DFT results

According to r²SCAN+rVV10, orthorhombic Y4AgTe3 (space group Cmmm, no. 65) has a ρλ figure of merit along the worst transport axis of 28.7 ×10⁻¹⁶ Ω m².

According to r²SCAN, tetragonal MgTi2Ni3 (space group P4/mmm, no. 123) has a zz component of the Mg electric-field-gradient tensor in its principal axis system of -1.14 ×10²¹ V/m², an asymmetry parameter η of the Mg EFG tensor of 0.00, a size of the Mg NMR quadrupolar coupling CQ of 5.50 MHz, a position of the highest-frequency peak in the magnesium NQR spectrum of 1.65 MHz, a zz component of the Ti electric-field-gradient tensor in its principal axis system of 0.89 ×10²¹ V/m² and an asymmetry parameter η of the Ti EFG tensor of 0.00.

At the r²SCAN level, KCuTiTeSeS (space group P21/m) shows a zz component of the K electric-field-gradient tensor in its principal axis system of -1.37 ×10²¹ V/m², an asymmetry parameter η of the K EFG tensor of 0.19, a size of the K NMR quadrupolar coupling CQ of 1.99 MHz, a position of the highest-frequency peak in the potassium NQR spectrum of 1.00 MHz, a zz component of the Cu electric-field-gradient tensor in its principal axis system of 1.79 ×10²¹ V/m² and an asymmetry parameter η of the Cu EFG tensor of 0.46.

At the r²SCAN level, RbLi4Cu3F12 (space group Im-3) shows a Cu atomic magnetic moment μ(Cu) of 0.52 μB and a F atomic magnetic moment μ(F) of 0.04 μB.

At the r²SCAN level, trigonal ZrTi2C3 (space group P-3m1, no. 164) shows a mean imaginary part of the interband dielectric function from 800 to 2500 nm of 26.

At the r²SCAN level, cubic CaLa3Pd4 (space group Im-3m, no. 229) shows a nearest-neighbour Ca–Pd distance of 3.14 angstrom and a nearest-neighbour La–Pd distance of 3.14 angstrom.

At the r²SCAN+U shifted to the HSE06 gap level, orthorhombic Fe3P6O20 (space group C222_1, no. 20) shows a static index of refraction (electronic only) of 2.17, a clamped-ion dielectric permittivity ε(∞) of 4.71, a zero-frequency electronic birefringence Δn(0) of 0.895, a 589 nm birefringence of 1.259, a photon energy at which the direct absorption coefficient reaches 1 μm⁻¹ of 1.12 eV and a calculated blueshift of the absorption onset from the bandgap of 0.07 eV.

At the r²SCAN level, monoclinic LaCu11Ga (space group C2/m, no. 12) shows a mean La Bader volume of 19.9 Å^3, a mean Cu Bader volume of 13.0 Å^3 and a mean Ga Bader volume of 13.6 Å^3.

At the r²SCAN level, V5Ge2Si (space group I4/mcm) shows an E_f of -0.51 eV atom⁻¹.

According to r²SCAN, monoclinic Cu2MnSnTe2S2 (space group C2, no. 5) has an occupied S 3p band center relative to the valence band maximum of -4.18 eV.

According to r²SCAN+U, rhombohedral MnIn2PaO6 (space group R3, no. 146) has a Mn-3d N(EF) per eV per Mn atom of 0.003, an In-5s N(EF) per eV per In atom of 0.044, an In-5p N(EF) per eV per In atom of 0.017, a Pa-6d N(EF) per eV per Pa atom of 0.069, a Pa-5f N(EF) per eV per Pa atom of 3.32 and an O-2p N(EF) per eV per O atom of 0.015.

According to r²SCAN shifted to the HSE06 gap, KHF2 (space group R-3m) has a refractive index perpendicular to the c axis at 589 nm of 1.29 and a refractive index for 589 nm light polarised parallel to the c-axis of 1.33. Experimentally, KHF2 (I4/mcm) has a refractive index of 1.354 (single crystal, at 589 nm, in the basal plane) and a refractive index of 1.342 (single crystal, at 589 nm, along c).